manganese platinum iodide (MnPtI₆) (P312) / r2SCAN+U / E_form: -0.44 eV/atom
lithium beryllium fluoride (LiBe₂F₅) (P2₁) / r2SCAN, of the electrons alone, at long wavelengths / birefringence δ: 0.001 / optical index n: 1.343
LiGaO2 (I41/amd) / r2SCAN, averaged at 300 K / direction-averaged hole mass: 1.74 m_0
Hg₂Se₃TeW₂ (P3m1) / r2SCAN+rVV10 / E_form: -0.33 eV/atom